Task: estimate the HSE06 hybrid DFT result for Mg on Si's site in amorphous Si3N4 (mean over sites) (remark: this method failed its lab check in oxides; a learned potential made the glass).
Answer: (1-/2-) CTL above the VBM 1.00 eV and (1-/2-) CTL below the CBM 3.21 eV

Q: What does r²SCAN+rVV10 give for Al$_{0.39}$Zr$_{0.39}$Ga$_{0.17}$Ti$_{0.05}$O$_{1.72}$ glass (remark: a learned potential made the glass; this method failed its lab check; its conductivities tend to be low)?
A: The harmonic (Allen-Feldman) thermal conductivity at 600 K is 1.26 W/mK.

Q: What does r²SCAN+rVV10 give for aluminum silicon hafnium oxynitride glass (Al$_{0.66}$Si$_{0.28}$Hf$_{0.06}$O$_{1.094}$N$_{0.384}$) (remark: a learned potential made the glass)?
A: The density ρ is 3.499 g cm⁻³, the Young's modulus E is 163.890 GPa, the mean cation coordination number is 4.448, the mean bond length is 1.823 Å and the ΔE$_{form}$ is -2.625 eV atom⁻¹.

Q: What does r²SCAN+rVV10 give for HfTiO$_{x}$ glass (Hf:Ti = 85:15) (remark: a learned potential made the glass)?
A: The density ρ is 8.782 g cm⁻³, the Young's modulus E is 154.048 GPa, the mean cation coordination number is 6.374, the mean bond length is 2.086 Å and the ΔE$_{form}$ is -3.675 eV atom⁻¹.